Formula & Space group & System & Theory & Remark & Result \\
\hline
Al2O3 & R-3c & corundum structure, uniaxial strain perpendicular to (0001), in-plane lattice parameters fixed & r²SCAN & past the first instability in r2SCAN & volume change at 15% tensile strain 15.0 %; volume change at 18% tensile strain 18.0 %; volume change at 21% tensile strain 21.0 % \\
Ru(acac)3 adsorbed on Ru(0001) precovered with 3.8 NH per nm² & - & 1.59 nm² cell, acac: acetylacetonate & rev-vdW-DF2 & - & net QTAIM charge on the adsorbate -1.26 e; ΔWF on adsorption -0.78 eV; highest harmonic wavenumber of the adsorbate 3105 cm⁻¹ \\
gas-phase reaction Si(CH3)3(OCH3) + HOSiH2OSiH2OH → Si(CH3)3(OSiH2OSiH2OH) + CH3OH & - & second reactant: a molecular model of a pair of neighbouring silanols; surface modeled: silica & transition-state theory with Eckart tunneling on PBE0-D3(BJ)//ωB97X-D3(BJ) & not checked against measurements; a proton relay through the neighboring OH wasn't searched, and can be far lower & log10 of the bimolecular rate constant in cm³/(molecule·s) at 100 °C (high-pressure limit) -29.5; log10 of the bimolecular rate constant in cm³/(molecule·s) at 200 °C (high-pressure limit) -26.8; log10 of the bimolecular rate constant in cm³/(molecule·s) at 300 °C (high-pressure limit) -25.1; log10 of the bimolecular rate constant in cm³/(molecule·s) at 400 °C (high-pressure limit) -23.8 \\
Sc-terminated ScSi(010) slab with Mo substituted at one Sc site 2.6 Å below the surface & - & axes c < a < b & rev-vdW-DF2 & this method missed its lab check on pure metals; run without spin, though it may be magnetic & E_f(Mo_Sc) with respect to solid Mo and Sc 1.67 eV \\
hydrogen-terminated germanium (110) with one Ge-H bond per top-layer atom & - & etch step (*Ge)(*GeH)2GeH + HF(g) + H2O(g) → (*Ge)(*GeH)GeHF + *GeH2 + H2O(g) (HF breaking the Ge-Ge chain bond, with H2O as the proton's relay), cell area 1.36 nm² & HSE06-D3(BJ)//r²SCAN+rVV10 & its k-points omit Γ, so the gap may be too wide & E_LUMO − E_vac of the slab (after the step, any gaseous product desorbed) -2.87 eV \\
α-cristobalite SiO2(101) with 4.9 single Si-OH groups per nm² & - & reaction O-HfCl3* + H2 → O-HfHCl2* + HCl (co-reactant's ligand exchange; following O-H* + HfCl4 → O-HfCl3* + HCl; the grafted Hf is bonded to one O and one OH of the surface), 1.63 nm² supercell & transition-state theory on RPBE//r²SCAN+rVV10 & r2SCAN+rVV10 missed its lab check on barriers; the products lie above the transition state & log10 of the rate in s⁻¹ per unoccupied site for gas-phase reactant at 1 Torr crossing the barrier at 100 °C -20.2; log10 of the rate in s⁻¹ per unoccupied site for gas-phase reactant at 1 Torr crossing the barrier at 200 °C -15.2; log10 of the rate in s⁻¹ per unoccupied site for gas-phase reactant at 1 Torr crossing the barrier at 300 °C -12.0; log10 of the rate in s⁻¹ per unoccupied site for gas-phase reactant at 1 Torr crossing the barrier at 400 °C -9.7 \\
transformation of surface-bound Ta(CH3O)3(NH2) into surface-bound Ta(CH3OH)(CH3O)2(NH) on the nitrogen-terminated (10-11) face of epsilon-TaN & - & - & r²SCAN+rVV10//rev-vdW-DF2 & this method puts whole depositions too far uphill & ΔE_rxn (species adsorbed separately) 0.77 eV \\
gas-phase protolysis Ni(acac)2 + N2H4 → Ni(NH2NH)(acac) + Hacac & - & Hacac: acetylacetone (enol), acac: acetylacetonate & ωB97M-V//ωB97X-D3(BJ) & this method missed its lab check on activation energies; a ground state's spin is unsure; spin-contaminated & TS enthalpy at 298 K relative to separated reactants (singlet pathway, step 1 of 2) 61.3 kJ/mol \\
isolated neutral Te–Ir atom pair & - & lowest electronic state found, relative to the separated-atom limit & scalar-relativistic PBE0 & not checked against measurements; lacks spin-orbit coupling, which matters here & energy relative to the separated atoms at R = 1.2 Å 131.8 eV; energy relative to the separated atoms at R = 1.3 Å 84.26 eV; energy relative to the separated atoms at R = 1.4 Å 53.15 eV; energy relative to the separated atoms at R = 1.5 Å 32.46 eV; energy relative to the separated atoms at R = 1.6 Å 19.02 eV; energy relative to the separated atoms at R = 1.8 Å 4.737 eV \\
oxygen interstitial close to the amorphous HfO2/amorphous In3GaZn2O8 interface & - & 0.9 Å into the amorphous HfO2 from interface 1, bonded to 2 Hf + 1 O at charge +1, bonded to 1 Hf + 1 In + 1 Zn at charge -2 & HSE & one site in one model; this method missed its lab check; includes rebonding & configuration-coordinate difference ΔQ between the 0 and -2 charge states 14.6 amu^½ Å \\
Hf0.75Zr0.25O2 (Pca2₁) & - & zero stress, single Hf24Zr8O64 SQS, lowest-energy unconstrained switching path found, 32 f.u. reversed & r²SCAN+rVV10 & not checked against measurements & polarization switching barrier 58.7 meV per formula unit \\
hydrogenated amorphous silicon, with 10% H (modelled as H12Si108) & - & reaction Si-H + H2O → Si-OH + H2 of one molecule with one Si-H bond, at one 1.5 Å bond picked for a low product, with the attacked Si bonded to 1 H and 3 Si, and the leaving H to 1 Si, with the molecule beside it, before it reacts & r²SCAN+rVV10 & a learned potential made the glass & Si···H separation of the attacked centre and the leaving atom 1.49 Å; distance between the attacked Si and the O of the molecule 3.88 Å; interatomic distance between the reacting molecule's O and the migrating H 0.97 Å; distance between the leaving H and the transferred H 2.46 Å \\
amorphous HfO2 with 6.7 OH per nm² & - & reaction OH* + triazole → C2H2N3* + H2O (triazole = 1,2,4-triazole), 1.19 nm² cell & r²SCAN+rVV10 & this method missed its lab check on barriers; a lower path may exist; one patch of a glass that a learned potential made & activation energy Ea referenced to the adsorbed state 0.68 eV; apparent barrier (transition state vs. separated reactants) -0.83 eV \\
HF attack on cluster-modeled low-k organosilicate (Si(OH)F2-CH3) in water with Si-C bond rupture & - & 3 extra explicit H2O, [etchant] = 1 M, associative pathway & LC-ωPBE-D3(BJ)/SMD//B3LYP-D4 & this method missed its lab check & Δ‡G at 25 °C (greatest increase from the reactants or any preceding local minimum) 148.2 kJ/mol; log10 of the Eyring rate constant per bond (s⁻¹) at 25 °C and 1 M etchant -13.2 \\
amorphous InGaZnO4 quenched at 3 K/ps & - & O atom (bonded to 2 In and 1 Ga; 3.40 Å from the defect) at an O vacancy holding one H (charge -1; as H on metal; the missing O was bonded to 2 Ga and 1 Zn; nearest metals Ga at 1.6 Å, Zn at 1.7 Å, Ga at 2.1 Å, Ga at 3.1 Å and Zn at 3.5 Å) & HSE06 on r²SCAN geometries & such values missed their lab check; a learned potential made the glass; it may ionize in a larger cell; metals trap two of the electrons, and in HSE06 such forms are almost never as stable as charge +1 & nuclear quadrupole coupling constant C_Q of ¹⁷O 5.87 MHz \\
the aqueous cleavage of the Si-O bond of Si(OH)3-OSn(OH)3 (a cluster model of a silicate of Sn) by HF with H3O⁺ & - & 3 further explicit waters, etchant at 1 mol/L, its parts already together, associative path & ωB97M-V/C-PCM//B3LYP-D4 & this method missed its lab check; includes the metal's uptake of water; the metal may hold too few waters; forms with a further bridge, which can be much lower, were left out & Gibbs free energy of the reactant complex relative to the separated reactants at 25 °C -84.0 kJ/mol; Gibbs free energy of the first transition state (Si-F bond formation and H transfer) relative to the separated reactants at 25 °C -30.8 kJ/mol; relative free energy ΔG of the adduct IM1 at 25 °C (separated reactants taken as zero) -45.5 kJ/mol; relative Gibbs energy of TS2 (2 H transfers, 25 °C, separated reactants = 0) -37.4 kJ/mol; second-intermediate free energy referenced to the free reactants (adduct, 25 °C) -69.0 kJ/mol; ΔG(TS3, Si–O cleavage) vs. separated reactants at 25 °C -42.1 kJ/mol \\